Calculated properties

- pristine wurtzite ZnO(10-10), Zn atom (in C2H5Zn; bonded to C, and to O of the surface) of the adsorbed product of the step ZnEt2 → ZnEt* + Et*, adsorbate coverage of 0.75 per nm²: r²SCAN ΔSCF on r²SCAN+rVV10 geometries (remark: its lab check passed, but had no case like this; its calibration, in a metal, may not carry over; the product may have lower forms) Zn 2p3/2 core-level binding energy (CLBE, from the surface's pre-adsorption vacuum level, aligned to one measured peak) 1027.62 eV
- amorphous SiO2 with a surface OH density of 4.1 nm⁻², Zn atom (bonded to 2 O of the surface) of the adsorbed product of the step O-H* + O-Zn(OH)* → (O)2Zn* + H2O (earlier: ZnMe2 binds at O-H and loses Me as CH4, then H2O replaces the grafted group's Me with OH, releasing CH4), adsorbate coverage of 0.69 per nm²: PBEsol ΔSCF on r²SCAN+rVV10 geometries (remark: its lab check passed, but had no case like this; one small patch, and a learned potential made the glass; the surface is metastable, as it has a lower form; its calibration, in a metal, may not carry over; the product may have lower forms) Zn 2p3/2 core-level binding energy (CLBE, from the surface's pre-adsorption vacuum level, aligned to one measured peak) 1028.91 eV
- bare Ta(110), Zn atom (in C2H5Zn; bonded to C, and to 3 Ta of the surface) of reacted ZnEt2 (split into C2H5Zn (on Ta) and C2H5 (on Ta)), coverage 0.81 per nm²: r²SCAN ΔSCF on r²SCAN+rVV10 geometries (remark: its lab check passed, but had no case like this; its calibration, in a metal, may not carry over; other products may be lower) EB(Zn 2p3/2) (EF = 0, calibrated to one experimental line) 1021.09 eV
- hydrogen-passivated Si0.5Ge0.5(100)-2×1 surface (one H on each dimer atom), Zn atom (in C2H5Zn; bonded to C, and to Si of the surface) of the adsorbed product of the step Si-H* + ZnEt2 → Si-ZnEt* + C2H6, adsorbate coverage of 0.82 per nm²: r²SCAN ΔSCF on r²SCAN+rVV10 geometries (remark: its lab check passed, but had no case like this; one random arrangement of the alloy; its calibration, in a metal, may not carry over; the product may have lower forms) Zn 2p3/2 core-level binding energy (CLBE, from the surface's pre-adsorption vacuum level, aligned to one measured peak) 1027.08 eV
- zinc-blende ZnS(110) with one H2S per outermost Zn, two thirds intact and one third as SH + H, surface Zn atom (bonded to 3 S, and to S of the adsorbate; 2.1 Å below the adsorbate-free surface's top heavy atom) beside reacted EtSH (bonded to the surface, from which H2S came loose), adsorbate coverage of 0.82 per nm²: HSE06 ΔSCF on r²SCAN+rVV10 geometries (remark: its lab check passed, but had no case like this; the surface is metastable, as it has a lower form; its calibration, in a metal, may not carry over; other products may be lower) Zn 2p3/2 core-level binding energy (CLBE, from the surface's pre-adsorption vacuum level, aligned to one measured peak) 1026.57 eV
- Ru(0001) slab with an ordered (2×2) overlayer of O adatoms in threefold hcp positions (¼ monolayer), Zn atom (bonded to 2 C, and to Ru of the surface) of intact adsorbed ZnMe2, adsorbate coverage of 0.99 per nm²: r²SCAN ΔSCF on r²SCAN+rVV10 geometries (remark: its lab check passed, but had no case like this; its calibration, in a metal, may not carry over; at best metastable, as a reacted form is lower) EB(Zn 2p3/2) (EF = 0, calibrated to one experimental line) 1021.32 eV